DFT results

compound	symmetry	system	theory	result
Ta₄Ba₂Se₃S₅	Pm	-	r2SCAN+rVV10	bulk modulus B 79 GPa
SnNi₉	P4/m	(111) facet	r2SCAN meta-GGA	work function φ 4.4 eV
VBe₂O₄	Cmce	-	r2SCAN+U	maximum on-site magnetic moment 0.80 μ_B; saturation magnetisation μ_0M_s 0.00 T; energy of the lowest non-ferromagnetic order relative to the ferromagnetic state -18 meV per magnetic atom
GeV2O6	P42/mnm	-	r2SCAN meta-GGA	bulk modulus B 261 GPa
Mn4Ir3Ga	Pmmm	-	r2SCAN meta-GGA	magnetic moment per atom 0.1 μ_B/atom
VAlMn₆O₁₆	Fmmm	-	r2SCAN+U	ΔEf -2.0 eV per atom
MgB₂C₆	Cmce	-	r2SCAN meta-GGA	crystallographic density Dx 2.24 g/cm³; cohesion energy 6.69 eV per atom
NbMnCaN₃	Cc	-	r2SCAN meta-GGA	bulk modulus B 115 GPa